DFT results

compound & space group & case & theory & remark & substitutional energy [eV] \\
\hline
purple plague (AuAl2) & - & substitutional Rh impurity at the Al site, substituted fraction x = 1/32 & r2SCAN & doubtful & 0.96 \\
Mg3Sc2Au2Zn & P-4m2 & Ga substituting for Zn, 1 in 4 & MS-B86bl & doubtful: it includes the strain energy of another functional's geometry & -0.40 \\